zinc-blende GaAs in F-43m, C on As's site next to interstitial Li, charge 0, C3v symmetry, local vibrational mode: the 4th highest of 4 by r2SCAN meta-GGA → isotope shift of the harmonic wavenumber (⁶Li in place of ⁷Li at the defect's Li) 23.9 cm-1
germanium, oxygen-nitrogen pair (O_i–N_Ge), at the measured lattice, charge -1, C1 symmetry, local vibrational mode: the 2nd highest of 4 by r2SCAN meta-GGA → isotope shift of the harmonic wavenumber (¹⁸O in place of ¹⁶O at the defect's O) -1.1 cm-1, isotope shift of the harmonic wavenumber (¹⁵N in place of ¹⁴N at the defect's N) -20.2 cm-1
gallium(III) nitride, lithium at the gallium position, charge -2, C3v symmetry, local vibrational mode: the 6th highest of 7, 2-fold degenerate, in a phonon gap by r2SCAN meta-GGA (remark: its lab check passed, but had no case like this) → isotope shift of the harmonic wavenumber (⁶Li in place of ⁷Li at the defect's Li) 8.0 cm-1
α-quartz germanium oxide in P3121, silicon-hafnium pair (Si_Ge–Hf_Ge), charge 0, C1 symmetry, local vibrational mode: the 3rd highest of 9, mainly a stretch of O-Si by r2SCAN meta-GGA (remark: its lab check passed, but had no case like this; may lie within the host's longitudinal optical band) → isotope shift of the harmonic wavenumber (³⁰Si in place of ²⁸Si at the defect's Si) -5.6 cm-1
zinc(II) oxide, lithium-copper pair (Li_i–Cu_Zn), charge 0, Cs symmetry, local vibrational mode: the 6th highest of 7, mostly of atoms other than the defect's Li, in a phonon gap by r2SCAN meta-GGA (remark: its lab check passed, but had no case like this) → isotope shift of the harmonic wavenumber (⁶Li in place of ⁷Li at the defect's Li) 1.0 cm-1